MgGeTi₂O₆, two-dimensional crystal by MACE-MPA-0 (machine-learned potential) (remark: doubtful: the cell and its end members may not have kept one structure) -> mixing energy relative to isostructural GeTiO$_{3}$ and MgTiO$_{3}$ sheets -38.50 meV per atom